PBEsol predicts that TeSe3O8 in C2 has an atomic volume of 14.2 Å^3/atom.